H-transfer step from adsorbed CCHC(C)O to the Mo(321) surface, CCHC(C)O* → CCC(C)O* + H* by optB88-vdW//rev-vdW-DF2 (remark: not checked against measurements) → ΔE_rxn (species adsorbed separately) 0.06 eV